Formula, Symmetry, Case, Method, Remark, Calculated band gap [eV]
YSc2InN4, I4/mmm, +2% uniaxial strain along [110], GW (G0W0@PBEsol), -, 1.62
Na2TaBiO6, R3, +0.8% biaxial strain in the (10-10) plane, DD-r2SCANH, -, 3.15
Y₃Zr, Pmm2, -, r²SCAN, -, 0.00
NiTeO, P4/nmm, -, HSE12s, doubtful: it relaxed to a cell whose proportions differ from the given one's by over 8%, 0.44
BaIn₃Pt, I4mm, -, HSE06, -, 0.00
Cs5CuO2Te, P4/mmm, -, HSE06, -, 1.92
TiTe, Pnma, -, PBEsol+DMFT, -, 0.00
Hg₂Se₃Zn, P3m1, P = 8 GPa, r²SCAN, doubtful: so small a gap may close between the k-points, 0.04